Simulation summary

| Crystal | Symmetry | Case | Theory | Result |
|---|---|---|---|---|
| C40 TaSi2 | P6_422 | (0001) biaxial strain, ε∥ = +1.5%, ε⊥ = 0 | v2-sregTM | electronic density of states near the Fermi level (within about 0.2 eV) 0.340 states/eV per atom |
| Fe4CoIn2 | R-3m | -0.75% [0001] uniaxial strain | DFT-r2SCAN | electronic density of states near the Fermi level (within about 0.2 eV) 0.575 states/eV per atom; DOS spin polarization near EF -40.32 %; maximum local spin moment 2.716 Bohr magnetons |
| Hf2Nb3N4 | P-3m1 | same cell size and shape as Hf2Zr3N4 | DFT-PBEsol | electronic density of states near the Fermi level (within about 0.2 eV) 0.373 states/eV per atom |
| RhCo3Ag2 | Amm2 | - | HISS | electronic density of states near the Fermi level (within about 0.2 eV) 0.287 states/eV per atom; DOS spin polarization near EF -4.53 %; maximum local spin moment 2.392 Bohr magnetons |